DFT results

With LDA, we obtain for O6 Pb2 Sn1 Ti1 (No. 99) a calculated lowest direct bandgap of 2.128 eV.